PBEsol ΔSCF on r2SCAN+rVV10 geometries predicts that a C atom (in C5HF6O2; bonded to O and 2 C; one of 2 alike) of reacted hexafluoroacetylacetone (enol) (split into C5HF6O2 (on Zr) and H (on O)) on clean monoclinic ZrO2(-111) surface (adsorbed at an areal density of 0.75/nm²) (remark: not checked against measurements; other products may be lower; less sure, as electrons probably drifted into a level that the hole pulls down) has a core-level C 1s binding-energy shift (relative to C bonded to O and 2 C in gaseous Hhfac, a mean over 2 such atoms) of -1.52 eV.

r2SCAN+rVV10 with HSE06 band edges predicts that interstitial N in Bi3SbTe6 (R-3m) (an ordered alloy) (remark: a lower state may be missing; a further charge may be stable; this method missed its lab check) has a most positive stable charge of 0.00 e and a minimum stable charge state of -1 e.

PBEsol on HSE06 geometries predicts that interstitial Mn in zinc-blende SiGe (F-43m) (an ordered alloy, charge 0, spin 3/2, about C3v symmetry, nucleus: Si with 4 Ge at 2.39 to 2.48 Å and 1 Mn at 2.45 Å, 2.45 Å from the atom with the most spin, mean of 3 alike) (remark: the ground state is unsure; the isotropic part lacks core polarization) has an isotropic part of the ²⁹Si hyperfine tensor of 17.1 MHz and an anisotropic ²⁹Si hyperfine constant b (A∥ = a + 2b) of 1.44 MHz.

r2SCAN+rVV10 gives a substrate-free ZrO2 film with a thickness of 6 cation layers, cut parallel to the (100) plane of the polar Pca21 crystal (polar axis c, bare 1×2 supercell (51 Å²), 1 Y_Zr and 1 H_i in the second cation layer) (remark: not checked against measurements; the doped film is only metastable; includes a move of the H to the surface) an average bond-vector distortion on doping, cation layer 1 counted from the dopant side of 0.19 Å, an average bond-vector distortion on doping, cation layer 2 counted from the dopant side of 0.12 Å, an average bond-vector distortion on doping, cation layer 3 counted from the dopant side of 0.04 Å, an average bond-vector distortion on doping, cation layer 4 counted from the dopant side of 0.01 Å, an average bond-vector distortion on doping, cation layer 5 counted from the dopant side of 0.00 Å and an average bond-vector distortion on doping, cation layer 6 counted from the dopant side of 0.00 Å.